Relaxed structures from a DFT study of a recoiling P atom in GaP (F-43m); bonded to 4 Ga, 144-atom cell at 0 K, 33° from pointing at a bonded neighbour, on a line that passes 0.2 Å from the P atom 3.9 Å ahead

They can include metastable forms, forms that only their symmetry keeps from distorting, and reference structures, such as a clean host or a free molecule. Many lattices were held, and may come from another functional. Learned potentials proposed many of the starting structures, and made any amorphous part.

A supercell after a recoil (72 Ga and 72 P atoms), relaxed in r2SCAN:
144
Lattice="10.9336 -8.2002 -8.2002 10.9336 -8.2002 8.2002 -10.9336 -8.2002 8.2002" pbc="T T T"
P 9.638 -9.489 -6.811
Ga 8.254 -8.102 -5.474
Ga 11.015 -10.863 -5.428
P 15.078 -12.254 -4.124
P 9.601 -12.238 -4.109
P 6.887 -9.482 -4.118
P 12.41 -9.567 -4.015
Ga 5.538 -13.633 -2.762
Ga 5.514 -8.1 -2.777
Ga 16.428 -13.538 -2.702
Ga 8.247 -10.859 -2.743
Ga 13.772 -10.981 -2.612
P 4.177 -14.988 -1.378
P 9.575 -15.022 -1.377
P 12.233 -12.32 -1.386
P 6.89 -12.248 -1.384
P 4.18 -9.499 -1.378
P 9.609 -9.508 -1.369
P 6.887 -6.761 -1.393
P 4.158 -4.035 -1.38
P 15.075 -14.929 -1.339
Ga 5.539 -16.355 -0.008
Ga 10.979 -16.367 -0.029
Ga 0.077 -16.326 0.024
Ga 16.449 -16.311 0
Ga 2.825 -13.633 0.021
Ga 8.248 -13.612 -0.007
Ga 13.61 -13.621 0.018
Ga 0.112 -10.87 -0.004
Ga 5.534 -10.884 0.008
Ga 10.96 -10.884 0.006
Ga 2.817 -8.153 0.002
Ga 8.248 -8.135 -0.015
Ga 0.114 -5.369 0
Ga 5.521 -5.409 -0.015
Ga 2.805 -2.657 -0.004
P 14.915 -12.105 1.229
P 17.809 -14.915 1.349
P 4.173 -17.705 1.369
P 15.092 -17.696 1.358
P 1.479 -15.004 1.411
P 6.895 -14.986 1.366
P 12.305 -15.018 1.375
P 4.191 -12.28 1.403
P 9.601 -12.25 1.374
P -1.239 -12.245 1.372
P 1.467 -9.524 1.383
P 6.89 -9.493 1.374
P 12.233 -9.491 1.442
P 4.171 -6.781 1.361
P -1.208 -6.717 1.406
P 1.451 -4.009 1.377
Ga 16.388 -13.472 2.596
Ga 5.515 -19.1 2.713
Ga 11.049 -19.077 2.693
Ga 16.456 -19.061 2.731
Ga 8.31 -16.337 2.679
Ga 13.727 -16.331 2.724
Ga 10.974 -13.613 2.736
Ga -2.644 -10.905 2.691
Ga 8.248 -10.869 2.736
Ga 13.609 -10.896 2.745
Ga 0.106 -8.151 2.747
Ga -2.677 -5.408 2.73
Ga 2.799 -5.419 2.718
Ga 2.825 -16.399 2.809
Ga 5.538 -13.675 2.798
Ga 0.105 -13.63 2.755
Ga 2.826 -10.898 2.758
Ga 5.539 -8.116 2.758
P 7 -17.777 4.018
P 15.093 -14.906 4.031
P -4.059 -12.226 4.04
P 15.104 -20.436 4.104
P 12.39 -17.714 4.094
P -1.283 -14.983 4.107
P 9.629 -14.983 4.107
P 1.478 -12.287 4.129
P 12.304 -12.252 4.142
P 6.894 -12.242 4.109
P -1.302 -9.523 4.072
P 4.177 -9.498 4.113
P 9.575 -9.499 4.145
P -4.041 -6.829 4.051
P 1.434 -6.77 4.11
P 4.237 -15.112 4.238
P 6.894 -6.726 4.152
Ga 8.427 -19.088 5.378
Ga -2.68 -13.604 5.427
Ga -5.421 -10.878 5.434
Ga -2.695 -8.184 5.449
Ga 11.038 -21.823 5.474
Ga 13.75 -19.078 5.476
Ga 0.087 -16.364 5.488
Ga 5.906 -16.363 5.49
Ga 11.042 -16.33 5.454
Ga 2.825 -13.683 5.523
Ga 8.309 -13.555 5.46
Ga 13.726 -13.602 5.457
Ga 0.076 -10.9 5.45
Ga 5.539 -10.868 5.48
Ga 10.979 -10.847 5.49
Ga 2.814 -8.118 5.474
Ga 8.24 -8.123 5.508
Ga -0.021 -5.455 5.451
P 9.632 -23.147 6.848
P 12.397 -20.457 6.848
P 6.995 -20.311 6.799
P 9.696 -17.695 6.82
P 12.389 -14.972 6.84
P -1.295 -12.267 6.813
P 4.174 -12.244 6.832
P -4.05 -9.542 6.821
P 1.436 -9.508 6.809
P 12.37 -9.485 6.833
P 1.476 -15.061 6.891
P 7.001 -14.892 6.902
P 9.643 -12.213 6.864
P 6.885 -9.496 6.864
P 6.199 -18.357 7.482
Ga 3.941 -18.519 7.643
Ga 8.291 -21.764 8.23
Ga 8.427 -16.252 8.214
Ga 0.082 -13.649 8.187
Ga 5.514 -13.589 8.227
Ga -2.669 -10.905 8.181
Ga 2.804 -10.87 8.183
Ga 8.265 -10.857 8.227
Ga 2.839 -16.464 8.304
P 6.994 -17.674 9.436
P 1.451 -12.254 9.534
P -1.29 -9.542 9.537
P -1.332 -14.968 9.562
P 4.142 -14.952 9.579
P -4.041 -12.253 9.557
P 6.894 -12.233 9.577
Ga 5.493 -16.375 10.861
Ga -2.676 -13.604 10.932
Ga 2.798 -13.594 10.945
Ga -0.021 -16.328 10.978
P -1.209 -12.28 12.241
P 4.14 -17.739 12.252
P 1.434 -14.987 12.295
Ga 2.815 -16.35 13.643

A supercell after a recoil (72 Ga and 72 P atoms), relaxed in r2SCAN:
144
Lattice="10.9336 -8.2002 -8.2002 10.9336 -8.2002 8.2002 -10.9336 -8.2002 8.2002" pbc="T T T"
P 9.626 -9.493 -6.824
Ga 11.02 -10.867 -5.457
Ga 8.265 -8.105 -5.479
P 9.632 -12.237 -4.117
P 12.441 -9.572 -4.072
P 6.892 -9.486 -4.124
Ga 10.982 -13.628 -2.757
Ga 8.263 -10.863 -2.76
Ga 5.523 -8.135 -2.751
Ga 5.523 -13.574 -2.694
Ga 13.84 -10.991 -2.713
P 9.641 -14.987 -1.37
P 15.118 -14.933 -1.405
P 12.333 -12.261 -1.401
P 6.908 -12.215 -1.367
P 4.16 -9.517 -1.386
P 9.639 -9.516 -1.384
P 6.899 -6.787 -1.378
P 4.137 -4.05 -1.356
P 4.16 -14.962 -1.35
Ga 5.531 -16.352 -0.004
Ga 0.011 -16.29 0.006
Ga 11.06 -16.319 -0.032
Ga 16.442 -16.314 -0.01
Ga 2.785 -13.602 0.015
Ga 8.266 -13.606 -0.02
Ga 13.76 -13.537 -0.048
Ga 0.028 -10.872 -0.012
Ga 5.525 -10.88 -0.002
Ga 10.978 -10.904 -0.021
Ga 2.778 -8.186 -0.017
Ga 8.268 -8.158 -0.018
Ga 0.009 -5.444 -0.007
Ga 5.528 -5.423 -0.015
Ga 2.757 -2.675 -0.002
P 4.149 -17.717 1.343
P 9.695 -17.703 1.304
P 6.902 -14.969 1.335
P 17.808 -14.92 1.342
P -1.363 -12.234 1.341
P 6.905 -9.525 1.345
P 4.159 -6.825 1.31
P 1.384 -4.066 1.336
P 15.09 -17.699 1.355
P 1.423 -14.976 1.378
P 12.416 -14.929 1.353
P 4.17 -12.255 1.377
P 9.628 -12.254 1.367
P 1.416 -9.542 1.369
P -1.362 -6.837 1.361
P 15.051 -12.104 1.455
P 12.276 -9.574 1.466
Ga 8.311 -16.34 2.638
Ga 2.769 -5.466 2.637
Ga 11.024 -19.075 2.688
Ga 16.454 -19.063 2.728
Ga 2.807 -16.361 2.747
Ga 13.726 -16.335 2.727
Ga 0.039 -13.608 2.72
Ga 5.529 -13.648 2.745
Ga 10.997 -13.618 2.731
Ga -2.722 -10.911 2.745
Ga 2.796 -10.901 2.744
Ga 8.257 -10.885 2.728
Ga 0.046 -8.168 2.724
Ga 5.529 -8.168 2.693
Ga -2.67 -5.408 2.731
Ga 16.482 -13.571 2.752
Ga 13.627 -10.887 2.892
P 6.968 -17.697 3.96
P 6.915 -6.816 4.033
P 4.136 -4.131 3.955
P 15.098 -20.419 4.121
P 12.356 -17.706 4.089
P 4.22 -15.059 4.127
P -1.262 -15.002 4.119
P 9.623 -14.985 4.075
P 15.082 -14.95 4.087
P 1.445 -12.294 4.11
P 6.891 -12.248 4.088
P -1.33 -9.534 4.086
P 4.168 -9.51 4.087
P 9.597 -9.519 4.13
P 1.416 -6.789 4.068
P -4.036 -12.254 4.151
P 12.292 -12.279 4.191
P -3.997 -6.721 4.189
Ga 8.276 -19.1 5.336
Ga 5.547 -5.427 5.335
Ga 8.273 -13.597 5.447
Ga 0.077 -10.902 5.448
Ga 2.81 -8.122 5.443
Ga 10.981 -21.803 5.465
Ga 13.712 -19.07 5.469
Ga 5.628 -16.458 5.495
Ga 0.142 -16.397 5.476
Ga 10.963 -16.359 5.459
Ga 2.843 -13.691 5.472
Ga -2.634 -13.64 5.479
Ga 13.707 -13.635 5.501
Ga -5.42 -10.879 5.501
Ga 5.535 -10.874 5.456
Ga 10.956 -10.863 5.518
Ga -2.657 -8.165 5.495
Ga 8.239 -8.131 5.473
P 6.756 -20.307 6.639
Ga 4.96 -18.52 6.579
P 9.555 -23.108 6.835
P 12.347 -20.441 6.838
P 9.579 -17.741 6.802
P 6.907 -14.953 6.8
P 12.331 -15.011 6.841
P -1.237 -12.299 6.834
P 4.17 -12.252 6.813
P -4.023 -9.535 6.846
P 1.453 -9.508 6.794
P 6.88 -9.499 6.844
P 1.593 -15.141 6.895
P 9.598 -12.24 6.852
P 12.32 -9.476 6.855
Ga 8.116 -21.672 8.12
Ga 8.183 -16.38 8.154
Ga 0.155 -13.695 8.19
Ga 5.552 -13.594 8.177
Ga -2.618 -10.908 8.185
Ga 2.813 -10.875 8.171
Ga 8.249 -10.86 8.217
Ga 2.869 -16.42 8.565
P 4.802 -18.359 8.835
P -1.29 -14.993 9.541
P -4.022 -12.255 9.532
P 1.457 -12.248 9.538
P 6.89 -12.238 9.575
P 6.747 -17.673 9.654
P 4.223 -14.894 9.665
Ga -2.657 -13.617 10.895
Ga -5.403 -10.89 10.887
Ga 0.007 -16.332 10.98
Ga 2.778 -13.563 10.975
Ga 5.534 -16.245 11.091
P -1.26 -12.259 12.233
P 1.421 -14.975 12.312
P 4.14 -17.691 12.359
Ga 2.776 -16.324 13.709

A supercell after a recoil (72 Ga and 72 P atoms), relaxed in r2SCAN:
144
Lattice="10.9336 -8.2002 -8.2002 10.9336 -8.2002 8.2002 -10.9336 -8.2002 8.2002" pbc="T T T"
P 9.703 -9.519 -6.759
Ga 8.294 -8.148 -5.444
Ga 11.094 -10.867 -5.333
P 9.615 -12.266 -4.118
P 15.2 -12.202 -4.057
P 6.902 -9.505 -4.098
P 12.531 -9.586 -3.882
Ga 5.549 -8.127 -2.752
Ga 5.448 -13.604 -2.737
Ga 8.267 -10.89 -2.73
Ga 14.073 -10.977 -2.339
P 4.105 -14.975 -1.355
P 6.883 -12.271 -1.389
P 12.342 -12.321 -1.375
P 4.205 -9.526 -1.415
P 9.639 -9.519 -1.375
P 6.903 -6.753 -1.378
P 4.118 -4.052 -1.357
P 15.173 -14.975 -1.286
Ga 2.898 -8.117 -0.087
Ga 10.899 -16.363 0.027
Ga 16.516 -16.359 0.04
Ga 0.059 -16.343 0.017
Ga 13.653 -13.683 0.033
Ga 2.755 -13.615 0.026
Ga 8.254 -13.624 -0.008
Ga 5.545 -10.893 -0.019
Ga 11.052 -10.874 -0.022
Ga 8.271 -8.142 -0.025
Ga 5.548 -5.378 -0.011
Ga 2.767 -2.68 0.024
Ga 5.431 -16.334 0.064
Ga 0.047 -5.467 0.07
P 1.608 -9.605 1.233
P 12.535 -9.441 1.155
P 9.638 -12.237 1.336
P 6.908 -9.522 1.341
P -1.653 -6.775 1.299
P 4.21 -6.771 1.347
P 4.102 -17.712 1.431
P 9.528 -17.701 1.429
P 15.037 -17.676 1.352
P 1.4 -14.98 1.402
P 6.877 -14.988 1.381
P 12.283 -15.026 1.386
P 17.851 -14.992 1.405
P 4.201 -12.281 1.351
P 15.029 -12.31 1.351
P -1.377 -12.234 1.354
P 1.425 -4.069 1.42
Ga -2.98 -10.946 2.528
Ga 10.936 -19.07 2.743
Ga 13.667 -16.355 2.749
Ga 16.397 -13.657 2.72
Ga 0.013 -13.591 2.722
Ga 10.956 -13.612 2.734
Ga 2.891 -10.926 2.729
Ga 8.283 -10.878 2.713
Ga 13.697 -10.866 2.658
Ga 5.557 -8.162 2.713
Ga -2.855 -5.286 2.728
Ga 2.972 -5.294 2.717
Ga 5.564 -18.995 2.802
Ga 16.382 -19 2.758
Ga 2.744 -16.354 2.82
Ga 5.544 -13.623 2.758
Ga 0.957 -8.094 2.768
Ga 8.145 -16.34 2.852
P -1.158 -7.609 3.263
P 1.367 -12.159 4.037
P -1.725 -9.574 4.032
P 9.698 -9.518 4.036
P 9.574 -20.426 4.115
P 15.042 -20.42 4.095
P 12.308 -17.716 4.12
P -1.286 -14.98 4.119
P 9.596 -14.967 4.123
P 15.047 -15.005 4.11
P 4.092 -14.908 4.103
P -4.135 -12.278 4.086
P 6.915 -12.23 4.097
P 12.344 -12.238 4.072
P 4.207 -9.523 4.11
P -4.155 -6.769 4.074
P 6.932 -6.823 4.072
P 6.699 -17.588 4.309
P 1.813 -6.62 4.262
Ga -2.68 -13.592 5.437
Ga 2.714 -13.52 5.418
Ga -0.02 -10.787 5.366
Ga 8.318 -8.168 5.426
Ga 0.033 -5.485 5.417
Ga 5.584 -5.467 5.437
Ga 10.962 -21.801 5.461
Ga 8.161 -19.06 5.466
Ga 13.688 -19.07 5.475
Ga 0.106 -16.358 5.477
Ga 10.949 -16.342 5.484
Ga 8.239 -13.603 5.484
Ga 13.692 -13.605 5.459
Ga -5.485 -10.88 5.455
Ga 5.567 -10.883 5.489
Ga 10.992 -10.901 5.472
Ga -2.903 -8.152 5.55
Ga 2.947 -8.181 5.592
Ga 5.078 -16.228 5.822
P 9.624 -23.189 6.832
P 6.854 -20.471 6.829
P 9.555 -17.699 6.834
P 12.34 -14.991 6.849
P 1.415 -14.911 6.8
P 6.789 -14.904 6.816
P -1.343 -12.17 6.784
P 4.119 -12.202 6.814
P 1.357 -9.471 6.8
P 6.952 -9.507 6.837
P 12.344 -9.517 6.842
P -1.366 -6.829 6.801
P 12.323 -20.433 6.856
P 9.627 -12.273 6.886
P -4.185 -9.539 6.914
Ga 5.072 -19.199 7.81
Ga 3.124 -16.237 7.814
Ga 8.02 -16.423 8.106
Ga 8.227 -21.828 8.18
Ga 10.907 -19.069 8.189
Ga 0.041 -13.565 8.16
Ga 5.502 -13.521 8.225
Ga -2.718 -10.863 8.217
Ga 2.739 -10.852 8.174
Ga 8.311 -10.843 8.243
P 6.551 -17.799 9.331
P -1.297 -14.964 9.53
P 4.126 -14.913 9.532
P -4.054 -12.219 9.599
P 1.378 -12.206 9.557
P 6.807 -12.097 9.56
Ga 0.16 -16.352 10.806
Ga 5.439 -16.344 10.86
Ga -2.669 -13.615 10.921
Ga 2.749 -13.583 10.909
P 4.108 -17.71 12.272
P 1.404 -14.964 12.279
Ga 2.758 -16.344 13.656

A supercell after a recoil (72 Ga and 72 P atoms), relaxed in r2SCAN:
144
Lattice="10.9336 -8.2002 -8.2002 10.9336 -8.2002 8.2002 -10.9336 -8.2002 8.2002" pbc="T T T"
P 9.72 -9.494 -6.756
Ga 8.283 -8.146 -5.444
Ga 11.133 -10.822 -5.333
P 6.895 -9.478 -4.062
P 9.681 -12.131 -3.989
P 12.585 -9.569 -3.875
Ga 5.534 -13.616 -2.754
Ga 10.975 -13.632 -2.715
Ga 8.265 -10.815 -2.661
Ga 5.511 -8.131 -2.707
Ga 14.047 -11.034 -2.38
P 4.192 -14.991 -1.374
P 9.577 -14.992 -1.371
P 6.89 -12.244 -1.367
P 4.144 -9.516 -1.361
P 4.151 -4.028 -1.367
P 12.351 -12.329 -1.334
P 9.666 -9.482 -1.332
P 6.88 -6.775 -1.337
Ga 0.167 -5.235 -0.059
Ga 10.863 -16.382 0.037
Ga 16.445 -16.355 -0.017
Ga 0.108 -16.339 0.024
Ga 5.549 -16.338 0.018
Ga 13.609 -13.764 0.04
Ga 2.83 -13.66 0.025
Ga 8.261 -13.597 0.013
Ga 0.098 -10.999 -0.004
Ga 5.516 -10.889 -0.002
Ga 11.064 -10.865 -0.002
Ga 2.774 -8.137 -0.018
Ga 8.271 -8.139 0.002
Ga 5.507 -5.393 0.015
Ga 2.847 -2.616 0.017
P 12.574 -9.449 1.164
P -1.339 -12.301 1.347
P 1.378 -9.508 1.318
P 6.896 -9.521 1.344
P 4.196 -17.679 1.415
P 9.508 -17.724 1.448
P 15.057 -17.691 1.367
P 12.257 -15.08 1.409
P 1.471 -15.004 1.427
P 6.892 -14.96 1.399
P 17.826 -15.019 1.369
P 14.978 -12.414 1.354
P 4.153 -12.242 1.379
P 9.653 -12.225 1.358
P 4.14 -6.786 1.355
P -1.207 -6.436 1.413
P 1.495 -3.965 1.399
Ga 10.947 -19.08 2.746
Ga 16.435 -13.666 2.717
Ga 0.051 -13.633 2.736
Ga 10.973 -13.614 2.741
Ga -2.821 -11.007 2.671
Ga 2.764 -10.856 2.706
Ga 8.291 -10.851 2.712
Ga 13.746 -10.874 2.657
Ga 5.512 -8.171 2.697
Ga -0.022 -8.148 2.665
Ga 2.781 -5.428 2.733
Ga 5.515 -19.065 2.819
Ga 16.442 -19.008 2.765
Ga 13.685 -16.373 2.768
Ga 5.537 -13.587 2.764
Ga 8.125 -16.357 2.866
Ga 2.853 -16.343 2.855
Ga -2.652 -5.215 2.865
P -1.446 -9.517 3.982
P 9.717 -9.479 4.011
P -4.031 -6.762 4.048
P 15.096 -20.429 4.097
P 12.317 -17.732 4.142
P -1.276 -15.004 4.13
P 9.588 -14.967 4.127
P 15.067 -14.999 4.111
P -4.084 -12.323 4.13
P 1.373 -12.193 4.061
P 6.905 -12.182 4.092
P 12.367 -12.221 4.064
P 4.127 -9.497 4.081
P 6.918 -6.854 4.051
P 1.356 -6.793 4.056
P 4.167 -4.115 4.112
P 4.207 -14.92 4.192
P 6.7 -17.653 4.332
Ga 8.154 -19.201 5.38
Ga 13.724 -13.585 5.442
Ga 2.755 -13.528 5.421
Ga 8.319 -13.49 5.446
Ga -5.428 -10.87 5.445
Ga -0.034 -10.85 5.401
Ga 11.046 -10.818 5.427
Ga 2.725 -8.157 5.447
Ga 8.322 -8.166 5.421
Ga -2.721 -8.14 5.442
Ga 5.535 -5.529 5.405
Ga 13.72 -19.095 5.481
Ga 0.14 -16.359 5.489
Ga 10.964 -16.312 5.486
Ga -2.669 -13.647 5.49
Ga 5.526 -10.823 5.46
Ga 5.177 -16.294 5.955
P 9.688 -17.941 6.705
P 9.648 -23.207 6.833
P 6.834 -20.553 6.796
P 12.398 -20.525 6.829
P 1.467 -14.923 6.809
P 12.351 -14.945 6.828
P -1.33 -12.23 6.825
P 4.081 -12.12 6.801
P 9.667 -12.131 6.819
P -4.054 -9.521 6.828
P 1.308 -9.487 6.813
P 6.933 -9.49 6.827
P 12.406 -9.48 6.827
P 4.114 -6.824 6.815
P 6.903 -14.697 6.892
Ga 4.978 -19.376 7.764
Ga 3.149 -16.235 7.875
Ga 8.073 -17.302 8.146
Ga 8.23 -21.864 8.176
Ga 0.077 -13.586 8.179
Ga 5.459 -13.372 8.222
Ga -2.715 -10.895 8.217
Ga 2.712 -10.809 8.187
Ga 8.314 -10.803 8.246
P 7.775 -15.209 8.85
P 6.427 -18.184 9.439
P -1.273 -14.979 9.529
P 4.198 -14.89 9.523
P -4.068 -12.241 9.605
P 1.405 -12.211 9.569
P 6.913 -12.12 9.61
Ga 0.193 -16.345 10.798
Ga 5.584 -16.34 10.783
Ga -2.673 -13.659 10.893
Ga 2.796 -13.583 10.914
P 4.191 -17.698 12.233
P 1.457 -14.981 12.266
P -1.331 -12.306 12.268
Ga 2.839 -16.346 13.63
Ga 0.062 -13.649 13.649
